Computed values

When gaseous CrOF4 (name: tetrafluorooxochromium) is calculated with ωB97M-V//ωB97X-D3(BJ), the F 2p component of the MO emptied upon vertical ionization is 99 % and the r_rms of the orbital vacated on vertical ionisation is 1.6 Å.
When gaseous SF5 (name: sulfur pentafluoride) is calculated with ωB97M-V//ωB97X-D3(BJ), the F 2p component of the MO emptied upon vertical ionization is 50 %, the S 3p component of the MO emptied upon vertical ionization is 23 %, the S 3s component of the MO emptied upon vertical ionization is 22 %, the fraction of the vertically ionized orbital outside the occupied free-atom shells is 5 % and the r_rms of the orbital vacated on vertical ionisation is 1.4 Å.
When gaseous BiF3 (name: bismuth trifluoride) is calculated with ωB97M-V//ωB97X-D3(BJ), the F 2p component of the MO emptied upon vertical ionization is 64 %, the Bi 6s component of the MO emptied upon vertical ionization is 21 %, the Bi 6p component of the MO emptied upon vertical ionization is 13 % and the r_rms of the orbital vacated on vertical ionisation is 1.9 Å.
When gaseous [MgF2]2 (name: magnesium difluoride dimer) is calculated with ωB97M-V//ωB97X-D3(BJ), the F 2p component of the MO emptied upon vertical ionization is 99 % and the r_rms of the orbital vacated on vertical ionisation is 3.2 Å.
We ran ωB97M-V//ωB97X-D3(BJ) on gaseous NbF5 (name: niobium pentafluoride) and found that its F 2p component of the MO emptied upon vertical ionization is 99 % and its r_rms of the orbital vacated on vertical ionisation is 1.6 Å.
We ran ωB97M-V//ωB97X-D3(BJ) on gaseous GaF3(CO) (name: carbonyltrifluorogallium) and found that its F 2p component of the MO emptied upon vertical ionization is 100 % and its r_rms of the orbital vacated on vertical ionisation is 1.9 Å.
When gaseous SeOF3 (name: trifluorooxoselenium) is calculated with ωB97M-V//ωB97X-D3(BJ), the F 2p component of the MO emptied upon vertical ionization is 48 %, the Se 4s component of the MO emptied upon vertical ionization is 20 %, the Se 4p component of the MO emptied upon vertical ionization is 16 %, the O 2p component of the MO emptied upon vertical ionization is 13 % and the r_rms of the orbital vacated on vertical ionisation is 1.6 Å.
We ran ωB97M-V//ωB97X-D3(BJ) on gaseous AlH2(CF3) (name: dihydrido(trifluoromethyl)aluminium) and found that its F 2p component of the MO emptied upon vertical ionization is 35 %, its C 2p component of the MO emptied upon vertical ionization is 19 %, its H 1s component of the MO emptied upon vertical ionization is 16 %, its Al 3p component of the MO emptied upon vertical ionization is 15 %, its C 2s component of the MO emptied upon vertical ionization is 10 % and its fraction of the vertically ionized orbital outside the occupied free-atom shells is 5 %.
We ran ωB97M-V//ωB97X-D3(BJ) on gaseous Pt(CO)2(PF3) (name: dicarbonyl(trifluorophosphine)platinum) and found that its F 2p component of the MO emptied upon vertical ionization is 5 %, its fraction of the vertically ionized orbital outside the occupied free-atom shells is 5 % and its r_rms of the orbital vacated on vertical ionisation is 1.9 Å.
When gaseous PbF4 (name: lead tetrafluoride) is calculated with ωB97M-V//ωB97X-D3(BJ), the F 2p component of the MO emptied upon vertical ionization is 97 % and the r_rms of the orbital vacated on vertical ionisation is 1.9 Å.
When gaseous SbF5 (name: antimony pentafluoride) is calculated with ωB97M-V//ωB97X-D3(BJ), the F 2p component of the MO emptied upon vertical ionization is 100 % and the r_rms of the orbital vacated on vertical ionisation is 1.9 Å.
When gaseous [LiF]2 (name: lithium fluoride dimer) is calculated with ωB97M-V//ωB97X-D3(BJ), the F 2p component of the MO emptied upon vertical ionization is 99 % and the r_rms of the orbital vacated on vertical ionisation is 1.5 Å.
We ran ωB97M-V//ωB97X-D3(BJ) on gaseous RhF5 (name: rhodium pentafluoride) and found that its F 2p component of the MO emptied upon vertical ionization is 54 %, its Rh 4d component of the MO emptied upon vertical ionization is 45 % and its r_rms of the orbital vacated on vertical ionisation is 1.5 Å.
We ran ωB97M-V//ωB97X-D3(BJ) on gaseous BiF5 (name: bismuth pentafluoride) and found that its F 2p component of the MO emptied upon vertical ionization is 96 % and its r_rms of the orbital vacated on vertical ionisation is 2.1 Å.